DFT results

HSE06 gives Cl_O in amorphous In-Ga-Zn-O (In:Ga:Zn = 3:1:1) (in place of an O atom that had three In nearest neighbors at 2.06, 2.06 and 2.17 Å) (remark: a learned potential made the glass; not checked against measurements; one site in one model) a Fermi level, counted upwards from the conduction band minimum, at which the ion takes two electrons and parts into a neutral O vacancy and a distant ion (charge +1) of 0.42 eV.

HISS predicts that fluorine substituting for oxygen in amorphous gallium zinc oxide with Ga:Zn = 1:2 (on a fourfold-coordinated O site with Zn neighbors at 1.95, 1.97, 2.00 and 2.02 Å in the defect-free host) (remark: a learned potential made the glass; not checked against measurements; one site in one model; includes a lasting rearrangement of the glass) has a Fermi level, counted upwards from the conduction band minimum, at which the ion takes two electrons and parts into a neutral O vacancy and a distant ion (charge +1) of 0.61 eV.

r²SCAN gives F on O's site in amorphous In-Zn oxide (In:Zn = 2:1) (at an O site originally bonded to In at 2.05 Å, In at 2.11 Å, In at 2.13 Å) (remark: a learned potential made the glass; not checked against measurements; one site in one model; includes a lasting rearrangement of the glass) a Fermi level, counted upwards from the conduction band minimum, at which the ion takes two electrons and parts into a neutral O vacancy and a distant ion (charge +1) of 0.86 eV.

r²SCAN predicts that F_O in amorphous In-Ga-Zn-O (In:Ga:Zn = 2:3:1) (in place of an O atom that had two Ga neighbors at 1.84 and 1.85 Å and one In neighbor at 2.16 Å) (remark: a learned potential made the glass; not checked against measurements; one site in one model) has a Fermi level, counted upwards from the conduction band minimum, at which the ion takes two electrons and parts into a neutral O vacancy and a distant ion (charge +1) of 0.55 eV.

HSE06 (relaxed in HSE06) predicts that chlorine substituting for oxygen in amorphous gallium zinc oxide with Ga:Zn = 1:5 (on a fourfold-coordinated O site with Zn neighbors at 1.96, 2.00, 2.02 and 2.03 Å in the defect-free host) (remark: a learned potential made the glass; not checked against measurements; one site in one model) has a Fermi level, counted upwards from the conduction band minimum, at which the ion takes two electrons and parts into a neutral O vacancy and a distant ion (charge +1) of 0.42 eV.

HSE06 (relaxed in HSE06) gives Cl_O in amorphous In-Ga-Zn-O (In:Ga:Zn = 1:3:6) (on O site, pre-defect bond distances 1.84 Å to Ga and 1.99/2.01/2.07 Å to Zn) (remark: a learned potential made the glass; not checked against measurements; one site in one model) a Fermi level, counted upwards from the conduction band minimum, at which the ion takes two electrons and parts into a neutral O vacancy and a distant ion (charge +1) of 0.24 eV.

HSE06 predicts that Cl on O's site in amorphous In-Ga-Zn oxide (In:Ga:Zn = 1:4:1) (at an O site originally bonded to Ga at 1.82 Å, Zn at 1.96 Å, In at 2.08 Å) (remark: a learned potential made the glass; not checked against measurements; one site in one model) has a Fermi level, counted upwards from the conduction band minimum, at which the ion takes two electrons and parts into a neutral O vacancy and a distant ion (charge +1) of 0.18 eV.

HISS predicts that F on O's site in amorphous In-Ga-Zn oxide (In:Ga:Zn = 5:1:3) (at an O site originally bonded to Zn at 1.91 Å, Zn at 1.98 Å, In at 2.29 Å, In at 2.50 Å) (remark: a learned potential made the glass; not checked against measurements; one site in one model; includes a lasting rearrangement of the glass) has a Fermi level, counted upwards from the conduction band minimum, at which the ion takes two electrons and parts into a neutral O vacancy and a distant ion (charge +1) of 1.08 eV.

HSE06 gives F on O's site in amorphous In-Ga-Zn oxide (In:Ga:Zn = 2:1:1) (at an O site originally bonded to Ga at 1.87 Å, In at 2.10 Å, In at 2.25 Å) (remark: a learned potential made the glass; not checked against measurements; one site in one model) a Fermi level, counted upwards from the conduction band minimum, at which the ion takes two electrons and parts into a neutral O vacancy and a distant ion (charge +1) of 0.81 eV.